DFT results

r2SCAN+rVV10 predicts that benzotriazole adsorbed on SiOCH, modeled as methylated amorphous SiO$_2$ with 2.8 Si-CH$_3$ and 1.4 OH per nm² (1.45 nm² supercell) (remark: one patch of a glass that a learned potential made; the slab may have a lower form) has a change in surface dipole moment per simulation cell upon adsorption (positive when its positive end faces outward) of 0.32 e Å, a ΔE$_{ZPE}$ of adsorption of 0.05 eV and a ΔS$_{ads}$^harm at 250 °C, 1 bar of -183 J/(mol K).
r2SCAN+rVV10 predicts that diethylzinc adsorbed on amorphous Al2O3 with 7.2 OH per nm² (1.11 nm² cell) (remark: one patch of a glass that a learned potential made; the slab has a lower form) has a change in surface dipole moment per simulation cell upon adsorption (positive when its positive end faces outward) of -0.11 e Å, a ΔE$_{ZPE}$ of adsorption of 0.02 eV and a ΔS$_{ads}$^harm at 250 °C, 1 bar of -176 J/(mol K).
r2SCAN+rVV10 predicts that tetrakis(tert-butoxo)hafnium adsorbed on bare W(110) surface (1.48 nm² supercell) has a change in surface dipole moment per simulation cell upon adsorption (positive when its positive end faces outward) of 1.50 e Å, a work function change upon adsorption of -1.82 eV, a ΔE$_{ZPE}$ of adsorption of -0.06 eV and a ΔS$_{ads}$^harm at 250 °C, 1 bar of -316 J/(mol K).
r2SCAN+rVV10 predicts that (benzene)(1,3-cyclohexadiene)ruthenium adsorbed on bare Mo(110) surface (1.12 nm² supercell) (remark: crowded by its periodic images; the adsorbed molecule has a nearly broken bond) has a change in surface dipole moment per simulation cell upon adsorption (positive when its positive end faces outward) of 0.71 e Å, a work function change upon adsorption of -1.20 eV, a ΔE$_{ZPE}$ of adsorption of -0.20 eV and a ΔS$_{ads}$^harm at 250 °C, 1 bar of -221 J/(mol K).
r2SCAN+rVV10 predicts that WCl5 adsorbed on NH$_2$/NH-terminated amorphous Si$_3$N$_4$ (4.3 NH$_2$/nm², 4.3 NH/nm²) (1.16 nm² supercell) (remark: includes a surface proton's move; one patch of a glass that a learned potential made; the slab has a lower form) has a change in surface dipole moment per simulation cell upon adsorption (positive when its positive end faces outward) of -1.19 e Å, a ΔE$_{ZPE}$ of adsorption of 0.05 eV and a ΔS$_{ads}$^harm at 250 °C, 1 bar of -211 J/(mol K).
r2SCAN+rVV10 predicts that H2O adsorbed on a full inhibitor layer of butanethiol (bound by BuSH + OH* → C4H9S* + H2O; 3.3 per nm²) on non-crystalline HfO$_2$ with 6.7 surface OH groups per square nanometer (1.19 nm² supercell) (remark: one patch of a glass that a learned potential made) has a change in surface dipole moment per simulation cell upon adsorption (positive when its positive end faces outward) of 0.21 e Å, a ΔE$_{ZPE}$ of adsorption of 0.11 eV and a ΔS$_{ads}$^harm at 250 °C, 1 bar of -146 J/(mol K).
r2SCAN+rVV10 gives H2 adsorbed on a full inhibitor layer of pivalic acid (bound by tBuCOOH → C5H9O2* + ½ H2; 3.4 per nm²) on bare Cu(111) (1.48 nm² cell) a change in surface dipole moment per simulation cell upon adsorption (positive when its positive end faces outward) of 0.06 e Å, a work function change upon adsorption of -0.07 eV, a ΔE$_{ZPE}$ of adsorption of 0.10 eV and a ΔS$_{ads}$^harm at 250 °C, 1 bar of -103 J/(mol K).
r2SCAN+rVV10 predicts that benzoic acid adsorbed on bare Ru(0001) surface (1.01 nm² supercell) has a change in surface dipole moment per simulation cell upon adsorption (positive when its positive end faces outward) of 0.60 e Å, a work function change upon adsorption of -1.12 eV, a ΔE$_{ZPE}$ of adsorption of -0.11 eV and a ΔS$_{ads}$^harm at 250 °C, 1 bar of -217 J/(mol K).
r2SCAN+rVV10 gives tetrakis(dimethylamido)hafnium adsorbed on amorphous MoO$_3$ with 4.1 × 10¹⁴ OH/cm² (model of Mo native oxide) (1.46 nm² supercell) (remark: an electron probably moves on adsorption; one patch of a glass that a learned potential made) a change in surface dipole moment per simulation cell upon adsorption (positive when its positive end faces outward) of 1.25 e Å, a ΔE$_{ZPE}$ of adsorption of 0.07 eV and a ΔS$_{ads}$^harm at 250 °C, 1 bar of -240 J/(mol K).
r2SCAN+rVV10 gives methylsilane adsorbed on Si(100)-(2×1) with two H per dimer, one on each dimer atom (1.18 nm² supercell) a change in surface dipole moment per simulation cell upon adsorption (positive when its positive end faces outward) of 0.09 e Å, a ΔE$_{ZPE}$ of adsorption of 0.03 eV and a ΔS$_{ads}$^harm at 250 °C, 1 bar of -129 J/(mol K).
r2SCAN+rVV10 gives hexanethiol adsorbed on clean TiN (100) facet (1.16 nm² supercell) (remark: crowded by its periodic images) a change in surface dipole moment per simulation cell upon adsorption (positive when its positive end faces outward) of 0.33 e Å, a work function change upon adsorption of -0.52 eV, a ΔE$_{ZPE}$ of adsorption of 0.01 eV and a ΔS$_{ads}$^harm at 250 °C, 1 bar of -199 J/(mol K).
r2SCAN+rVV10 predicts that aniline adsorbed on AlN(0001), with NH2 on three in four of the top Al atoms and NH3 on the rest (1.00 nm² cell) (remark: the polar slab has an unscreened field) has a change in surface dipole moment per simulation cell upon adsorption (positive when its positive end faces outward) of -0.29 e Å, a ΔE$_{ZPE}$ of adsorption of 0.02 eV and a ΔS$_{ads}$^harm at 250 °C, 1 bar of -163 J/(mol K).
r2SCAN+rVV10 gives bis(ethylbenzene)molybdenum adsorbed on non-crystalline Ta$_2$O$_5$ with 4.7 surface OH groups per square nanometer (1.27 nm² supercell) (remark: crowded by its periodic images; one patch of a glass that a learned potential made; the slab has a lower form) a change in surface dipole moment per simulation cell upon adsorption (positive when its positive end faces outward) of 0.15 e Å, a ΔE$_{ZPE}$ of adsorption of 0.06 eV and a ΔS$_{ads}$^harm at 250 °C, 1 bar of -202 J/(mol K).